Calculated properties

Formula, Symmetry, Method, Bulk modulus [GPa]
tetragonal ordered In0.75Al0.25Sb, "I-42m, no. 121", DFT (PBEsol), 45
Y2RuZn, P4/mmm, MACE-MPA-0 (machine-learned potential), 73